When trigonal TlScTeO₆ (space group P321) is calculated with DFT (r2SCAN), the enthalpy of formation is -1.83 eV per atom.

When monoclinic AuTaV₂O₈ (space group C2/m) is calculated with r2SCAN+U, the enthalpy of formation is -2.26 eV per atom.

When tetragonal LiNbMoO₆ (space group P4̄2₁m) is calculated with r2SCAN+rVV10, the enthalpy of formation is -2.52 eV per atom.

We ran BEEF-vdW on orthorhombic perovskite GdRhO₃ and found that its enthalpy of formation is -2.14 eV per atom.

When monoclinic Ge₂₉Se₂₇ (space group Cm) is calculated with r2SCAN+D4, the enthalpy of formation is -0.16 eV per atom.

When cubic PdPtIn₂ (space group Fm3̄m) is calculated with r2SCAN+rVV10, the enthalpy of formation is -0.56 eV per atom.

We ran DFT (r2SCAN) on monoclinic Al₈OsW₁₁O₄₈ (space group P2) (without spin polarization) and found that its enthalpy of formation is -2.50 eV per atom.

When hexagonal HgMo₇Si₁₄N₂₈ (space group P6̄) is calculated with DFT (r2SCAN), the enthalpy of formation is -1.06 eV per atom.

When orthorhombic FeB₂ (space group Pnma) is calculated with DFT (r2SCAN), the enthalpy of formation is -0.14 eV per atom.

We ran DFT (r2SCAN) on rhombohedral Y₆Hf₅N₉ (space group R3̄m) and found that its enthalpy of formation is -1.76 eV per atom.

We ran DFT-PBEsol on KSc3Zr2Os2Ir2Au2 (space group P4/mmm) and found that its enthalpy of formation is -0.63 eV per atom.

We ran r2SCANh on Sn7Ge15IrSbO48 (space group P1) and found that its enthalpy of formation is -1.69 eV per atom.

We ran DFT (r2SCAN) on trigonal Hf₁₁Ge₂N₁₀ (space group P3̄m1) and found that its enthalpy of formation is -1.63 eV per atom.

We ran DFT (r2SCAN) on monoclinic Er₄Mg₃Si₂ (space group P2/m) and found that its enthalpy of formation is -0.36 eV per atom.

When rhombohedral Sm₁₈Si₄As₁₇ (space group R3̄m) is calculated with DFT (r2SCAN), the enthalpy of formation is -1.60 eV per atom.

We ran r2SCAN+rVV10 on GdCuCd7Zn7Te8Se8 (space group Cm) and found that its enthalpy of formation is -0.66 eV per atom.

We ran r2SCAN+rVV10 on orthorhombic Cu₂Si₂S₅ (space group Cmc2₁) and found that its enthalpy of formation is -0.61 eV per atom.

We ran DFT (r2SCAN) on cubic K₂CaOsO₆ (space group Fm3̄m) and found that its enthalpy of formation is -1.89 eV per atom.

We ran r2SCAN+rVV10 on orthorhombic BaPdC₈ (space group Pmm2) and found that its enthalpy of formation is -0.04 eV per atom.

When monoclinic CsRbHf₄Zr₄N₁₀ (space group Pm) is calculated with DFT (r2SCAN), the enthalpy of formation is -1.68 eV per atom.

We ran DFT (r2SCAN) on CrPt4Ga2 (space group P2/m) and found that its enthalpy of formation is -0.52 eV per atom.

We ran DFT (r2SCAN) on monoclinic VMoC (space group P2₁/c) and found that its enthalpy of formation is -0.37 eV per atom.

We ran r2SCAN+rVV10 on monoclinic Bi₃Se₂S₂ (space group C2/m) and found that its enthalpy of formation is -0.29 eV per atom.

When orthorhombic La₂LuGa₄AlO₁₂ (space group Ibca) is calculated with DFT (r2SCAN), the enthalpy of formation is -2.90 eV per atom.

We ran DFT (r2SCAN) on orthorhombic ZnAlPSe (space group Pmn2₁) and found that its enthalpy of formation is -0.79 eV per atom.

We ran DFT (r2SCAN) on Rb2NaSc7Al8F48 (space group R-3m) and found that its enthalpy of formation is -3.95 eV per atom.

When YUO4 (space group Fddd) is calculated with DFT (r2SCAN), the enthalpy of formation is -3.79 eV per atom.

We ran DFT (r2SCAN) on triclinic Y₈AlSi₂O₁₆(AsO₄) (space group P1) and found that its enthalpy of formation is -3.46 eV per atom.

When YSi (space group Cmcm) is calculated with r2SCAN+rVV10, the enthalpy of formation is -0.88 eV per atom.

When orthorhombic As₄S₃ (space group Pnma) is calculated with HSE06+D3, the enthalpy of formation is -0.07 eV per atom.

We ran hybrid DFT (HSE06) on monoclinic LaYO₃ (space group C2) and found that its enthalpy of formation is -3.60 eV per atom.

When trigonal Al₅Si₄C₄N₅ (space group P3m1) is calculated with r2SCAN+rVV10, the enthalpy of formation is -1.04 eV per atom.